Q: What does rev-vdW-DF2 give for CO adsorbed on Si-terminated ZrSi2(021) (axes c < a < b)?
A: The closest C(ads)–Zr(surf) contact is 2.26 Å and the d_C–O of the adsorbed species is 1.15 Å.